Calculated properties

r²SCAN gives YbAuSb (space group P63mc, No. 186) a magnetic moment of 0.00 μ_B/atom.